Simulation summary

When the tetragonal CaCu9Si2(2 1 0) surface (#141) is calculated with r2SCAN, the work function is 4.30 eV.

We ran the study of doping limits (r2SCAN, against HSE06's band edges) on tetragonal BaMoO4 and found that its n-type doping limit below the conduction-band bottom is 0.13 eV.

When monoclinic Ti6BN3 (#11) is calculated with r2SCAN, the volume is 11.4 Å³/atom.

When monoclinic Cs2TaNiTe4 (#15) is calculated with r2SCAN+rVV10 (remark: the magnetic order is undecided), the largest atomic moment is 0.82 μB, the magnetisation is 0.04 T and the lead of parallel spins over the best other order is 0.0 meV per magnetic atom.

We ran r2SCAN+D4 on monoclinic VSCl (#12) and found that its largest atomic moment is 1.72 μB, its magnetisation is 0.38 T and its lead of parallel spins over the best other order is 2 meV per magnetic atom.

We ran r2SCAN+rVV10 on triclinic Ag2HgSnTe3S (#1) and found that its volume is 30.5 Å³/atom.

We ran r2SCAN on the (100) surface of PdGeSb (P21/c) (remark: on (100), S next to Sb, H to Pd) and found that its barrier to splitting adsorbed H2S in r2SCAN is 0.52 eV, its barrier to splitting gaseous H2S in r2SCAN is 0.15 eV and its transition-state energy for splitting H2S in r2SCAN is 0.152 eV.

When rhombohedral Mg3TeO6 (#148) is calculated with r2SCAN+rVV10, without spin-orbit coupling, averaged at 300 K, over all directions, the mean hole mass is 6.41 mₑ.